{"compound": "ScAl", "space_group": "Pm-3m", "system": "Cu on Sc's site", "method": "r2SCAN meta-GGA", "remark": "not checked against measurements; may not be converged with the cell's size", "solution energy (against bulk Cu and bulk Sc) [eV]": 0.86}
{"compound": "cyclo[C(CH3)N(CH3)SiHN(CH3)](ads) on Ni(111)", "method": "RPBE//rev-vdW-DF2", "remark": "the same calculation in rev-vdW-DF2 missed its lab check; some starts fell apart, so it may be short-lived", "formation energy (against CH4(g), NH3(g), SiH4(g) and H2(g)) [eV]": 5.24}
{"compound": "am-In2O3", "system": "In atom (bonded to 6 O at 2.13 to 2.28 Å), defect-free, melt-quenched sample 6", "method": "r2SCAN with semicore states", "remark": "such values missed their lab check, which had only other elements; a learned potential made the glass", "quadrupole coupling C_Q of ¹¹⁵In [MHz]": 144}
{"compound": "α-cristobalite SiO2(101) with 4.9 single silanols per nm²", "system": "reaction O-H* + Si(OMe)4 → O-Si(OMe)3* + MeOH (first ligand exchange), 1.63 nm² cell", "method": "r2SCAN+rVV10", "highest occupied level of the slab (before the step, relative to vacuum) [eV]": -8.31, "lowest unoccupied level of the slab (before the step, relative to vacuum) [eV]": -1.60, "change in the cell's outward dipole (at the transition state, from the surface before the step) [e Å]": 0.87}
{"compound": "VN", "space_group": "P-6m2", "system": "Rh migration by the interstitial mechanism", "method": "optB86b-vdW on r2SCAN geometries", "remark": "not checked against measurements", "migration barrier (in all three dimensions) [eV]": 0.88, "solution energy at the highest saddle (against bulk Rh) [eV]": 13.09}
{"compound": "adsorbed Ge monomer on Ru(0001) with a complete H adlayer occupying the threefold fcc sites", "method": "rev-vdW-DF2", "remark": "the same calculation in r2SCAN+rVV10 missed its lab check on barriers", "hopping diffusion barrier in the easiest direction [eV]": 0.872}
{"compound": "W2C", "space_group": "P-31m", "system": "Fe migration by the vacancy mechanism, on W's site, paired with a vacancy of W", "method": "RPBE on r2SCAN geometries", "remark": "the same calculation in r2SCAN missed its lab check", "activation energy of diffusion at a fixed vacancy concentration [eV]": 2.42}
{"compound": "the reactant complex of the gas-phase protolysis Nb((CH3)3CN)(N(CH3)2)3 + CH3OH → Nb((CH3)3CN)(N(CH3)2)2(CH3O) + HN(CH3)2", "system": "singlet", "method": "ωB97X-D3(BJ)", "entropy at 298 K and 1 bar relative to the separated reactants [J/(mol K)]": -144.2, "total Hirshfeld charge on the first reactant's atoms [e]": 0.07}